| Compound | System | Method | Remark | Result |
|---|---|---|---|---|
| a-SiO₂ with a surface OH coverage of 4.1 per nm² | reaction [C2HN3]H* + RuO4 → [C2HN3]ORuO2(OH)* at a full inhibitor layer of 1,2,4-triazole (bound by triazole + OH* → C2H2N3* + H2O; 3.4 per nm²), less one molecule per cell,, 1.45 nm² surface unit cell, gas-phase pressure of 10 Pa | transition-state theory on HSE06-D3(BJ)//r2SCAN+rVV10 | not checked against measurements; from a constrained structure, not a true saddle; one patch of a glass that a learned potential made; the slab has a lower form; with estimated vibrations | Ea(from adsorbed state, 250 °C) in the Arrhenius rate law 0.73 eV; log k (base 10, k in s⁻¹) for the surface reaction from the adsorbed state at 250 °C 4.1; decadic logarithm of the reverse reaction rate constant, k in s⁻¹, at 250 °C -14.6; decadic logarithm of the reaction probability per incident molecule at 250 °C -7.1 |
| a-Al₂O₃ with a surface OH coverage of 7.2 per nm² | reaction Mo(MeCp)(CO)2(NO) → Mo(MeCp)(CO)(NO)* + CO (Mo(MeCp)(CO)2(NO) = dicarbonyl(methylcyclopentadienyl)(nitrosyl)molybdenum), 1.11 nm² surface unit cell, gas-phase pressure of 10 Pa | transition-state theory on rev-vdW-DF2//r2SCAN+rVV10 | this method missed its lab check on sticking probabilities; one patch of a glass that a learned potential made; the slab has a lower form | Ea(from adsorbed state, 250 °C) in the Arrhenius rate law 1.27 eV; log k (base 10, k in s⁻¹) for the surface reaction from the adsorbed state at 250 °C -0.3; decadic logarithm of the reverse reaction rate constant, k in s⁻¹, at 250 °C 7.1; decadic logarithm of the reaction probability per incident molecule at 250 °C -10.8 |
| bare TiN(100) | reaction [C4H7O]* + MoO2Cl2 → Cl* + [C4H7O]MoO2Cl* at a full inhibitor layer of butanal (bound by butanal → C4H7O* + ½ H2; 5.6 per nm²), 1.78 nm² cell, gas at 10 Pa | transition-state theory on r2SCAN+rVV10 | not checked against measurements; from a constrained structure, not a true saddle; the top may be a constrained point on the way into the layer; with estimated vibrations | Ea(from adsorbed state, 400 °C) in the Arrhenius rate law 1.06 eV; log10 of the first-order pre-exponential factor for reaction of the adsorbed species in s⁻¹ at 400 °C 12.0; log k (base 10, k in s⁻¹) for the surface reaction from the adsorbed state at 400 °C 4.0; decadic logarithm of the reverse reaction rate constant, k in s⁻¹, at 400 °C -2.1; base-10 logarithm of the per-site forward rate in s⁻¹ at 400 °C, assuming no reverse reaction -4.9 |
| a-HfO₂ with a surface OH coverage of 6.7 per nm² | reaction O-H* + Hf(OtBu)4 → O-Hf(OtBu)3* + tBuOH (Hf(OtBu)4 = tetrakis(tert-butoxo)hafnium) at a full inhibitor layer of bis(dimethylamino)dimethylsilane (bound by SiMe2(NMe2)2 + H* → SiC4H12N* + C2H7N; 1.7 per nm²), 1.19 nm² surface unit cell, gas-phase pressure of 10 Pa | transition-state theory on rev-vdW-DF2//r2SCAN+rVV10 | not checked against measurements; a higher saddle may lie on the way; a surface atom is drawn up, over an unknown barrier; an unconfirmed saddle; crowded by its periodic images; one patch of a glass that a learned potential made; with estimated vibrations | Ea(from adsorbed state, 250 °C) in the Arrhenius rate law 1.64 eV; log k (base 10, k in s⁻¹) for the surface reaction from the adsorbed state at 250 °C -3.0 |
| NH₂/NH-terminated amorphous Si₃N₄ (4.3 NH₂/nm², 4.3 NH/nm²) | reaction CHO2* + H2O → HCOOH + OH* at a full inhibitor layer of HCOOH (bound by HCOOH + NH2* → CHO2* + NH3; 4.3 per nm²), 1.16 nm² surface unit cell, gas-phase pressure of 10 Pa | transition-state theory on r2SCAN+rVV10 | this method missed its lab check on layers' densities and losses; its edge-sharing tetrahedra may be unusually reactive; one patch of a glass that a learned potential made; the slab has a lower form | Ea(from adsorbed state, 250 °C) in the Arrhenius rate law 0.71 eV; log10 of the first-order pre-exponential factor for reaction of the adsorbed species in s⁻¹ at 250 °C 10.9; log k (base 10, k in s⁻¹) for the surface reaction from the adsorbed state at 250 °C 4.1; decadic logarithm of the reverse reaction rate constant, k in s⁻¹, at 250 °C 8.0; decadic logarithm of the reaction probability per incident molecule at 250 °C -7.0 |
| bare (0001) face of ruthenium | reaction HfCl4 → HfCl3* + Cl* at a full inhibitor layer of butanoic acid (bound by nPrCOOH → C4H7O2* + ½ H2; 6.3 per nm²), 1.57 nm² surface unit cell, gas-phase pressure of 10 Pa | transition-state theory on rev-vdW-DF2//r2SCAN+rVV10 | not checked against measurements; from a constrained structure, not a true saddle; the inhibitors move aside, over an unknown barrier; with estimated vibrations | Ea(from adsorbed state, 250 °C) in the Arrhenius rate law 3.06 eV; log k (base 10, k in s⁻¹) for the surface reaction from the adsorbed state at 250 °C -17.5; decadic logarithm of the reaction probability per incident molecule at 250 °C -32.2 |
| OH-terminated a-MoO₃ (4.1 OH/nm²) as a model for molybdenum native oxide | reaction O-H* + MoCl5 → O-MoCl4* + HCl at a full inhibitor layer of ethanol (bound by EtOH + OH* → C2H5O* + H2O; 3.4 per nm²), less one molecule per cell,, 1.46 nm² surface unit cell, gas-phase pressure of 10 Pa | transition-state theory on r2SCAN+rVV10 | not checked against measurements; a structure isn't fully relaxed; from a constrained structure, not a true saddle; its electronic state is in doubt; one patch of a glass that a learned potential made; the top may be a constrained point on the way into the layer; with estimated vibrations | Ea(from adsorbed state, 400 °C) in the Arrhenius rate law 0.83 eV; log10 of the first-order pre-exponential factor for reaction of the adsorbed species in s⁻¹ at 400 °C 13.9; log k (base 10, k in s⁻¹) for the surface reaction from the adsorbed state at 400 °C 7.7; decadic logarithm of the reverse reaction rate constant, k in s⁻¹, at 400 °C 12.5; decadic logarithm of the reaction probability per incident molecule at 400 °C -0.1 |
| hydroxylated (-111) surface of monoclinic ZrO₂, with 4.5 bridging OH groups per nm² | reaction MoCl5 → MoCl4* + Cl*, 1.33 nm² surface unit cell, gas-phase pressure of 10 Pa | transition-state theory on rev-vdW-DF2//r2SCAN+rVV10 | this method missed its lab check on sticking probabilities; an unconfirmed saddle; includes a rearrangement of the surface; other bonds change too; the saddle may be that of another motion; with estimated vibrations | Ea(from adsorbed state, 250 °C) in the Arrhenius rate law 0.35 eV; log k (base 10, k in s⁻¹) for the surface reaction from the adsorbed state at 250 °C 9.6; base-10 logarithm of the per-site forward rate in s⁻¹ at 250 °C, assuming no reverse reaction 4.1 |
| wurtzite-type CoO(0001) surface with a bridging OH coverage of 5.7 nm⁻² (model of the native oxide of Co) | reaction O-H* + Ru(tmm)(CO)3 → O-Ru(CO)3(tmm·H)* (Ru(tmm)(CO)3 = tricarbonyl(trimethylenemethane)ruthenium) at a full inhibitor layer of acetic acid (bound by AcOH + OH* → C2H3O2* + H2O; 5.7 per nm²), less one molecule per cell,, 1.40 nm² surface unit cell, gas-phase pressure of 10 Pa | transition-state theory on r2SCAN+rVV10 | not checked against measurements; a higher saddle may lie on the way; an unconfirmed saddle; with estimated vibrations | Ea(from adsorbed state, 250 °C) in the Arrhenius rate law 1.52 eV; log10 of the first-order pre-exponential factor for reaction of the adsorbed species in s⁻¹ at 250 °C 12.4; log k (base 10, k in s⁻¹) for the surface reaction from the adsorbed state at 250 °C -2.2; decadic logarithm of the reaction probability per incident molecule at 250 °C -13.9 |
| bare (110) face of molybdenum | reaction Mo(PhEt)2 → C16H19Mo* + H* (by C-H scission; Mo(PhEt)2 = bis(ethylbenzene)molybdenum) at a full inhibitor layer of (dimethylamino)trimethylsilane (bound by SiMe3(NMe2) → SiC5H14N* + ½ H2; 2.0 per nm²), less one molecule per cell,, 1.54 nm² surface unit cell, gas-phase pressure of 10 Pa | transition-state theory on rev-vdW-DF2//r2SCAN+rVV10 | not checked against measurements; with estimated vibrations | Ea(from adsorbed state, 250 °C) in the Arrhenius rate law 0.13 eV; log k (base 10, k in s⁻¹) for the surface reaction from the adsorbed state at 250 °C 11.9; decadic logarithm of the reverse reaction rate constant, k in s⁻¹, at 250 °C 9.9 |
| bare (110) face of tungsten | reaction MoF6 → MoF5* + F* at a full inhibitor layer of acetylacetone (enol) (bound by Hacac → C5H7O2* + ½ H2; 2.7 per nm²), 1.48 nm² surface unit cell, gas-phase pressure of 10 Pa | transition-state theory on rev-vdW-DF2//r2SCAN+rVV10 | not checked against measurements; each molecule is taken to wait as the bound ion; from a constrained structure, not a true saddle; the adsorbed precursor is ionized, so this holds only at about one per cell; the inhibitors move aside, over an unknown barrier; the rate leaves out the wait in a deeper state, so may be far too fast; the top may be a constrained point on the way into the layer; with estimated vibrations | Ea(from adsorbed state, 400 °C) in the Arrhenius rate law 0.92 eV; log k (base 10, k in s⁻¹) for the surface reaction from the adsorbed state at 400 °C 5.3; base-10 logarithm of the per-site forward rate in s⁻¹ at 400 °C, assuming no reverse reaction 1.4 |